Computed values

At the rev-vdW-DF2 level, the reaction Ru(C2H5)Cp(CO)2* → Ru(C2H5)Cp(CO)* + CO* on Ru(10-11) (remark: the saddle is mainly another motion than the bond's breaking) shows a Ru-C distance in the transition state (breaking bond) of 2.17 Å, a magnitude of the transition state's imaginary frequency (rigid slab) of 26 cm-1, a net Bader charge on the adsorbate in the transition state of -0.86 e and a zero-point correction to the forward barrier of -0.01 eV.